| formula | symmetry | case | functional | result |
|---|---|---|---|---|
| boron nitride | Fmm2, no. 42 | (010) biaxial strain, ε = +0.75% | rev-vdW-DF2 | E(ε) − E(0) 3.189 meV/atom; mean in-plane stress σ∥ (positive = tensile) 7.792 GPa |
| Ga3ScO6 | R3 | - | r2SCAN | θD from the mean sound velocity 616.9 K |